## Ti2P2O9 (space group P21/c), uniaxial strain ε = -1.6% along [010]
DFT-LDA results
remark: doubtful
hole mass (harmonic mean over directions): 6.189 m_e

## MnCu4S5 (space group I-4)
DFT (PBEsol) results
volume: 16.9 Å³/atom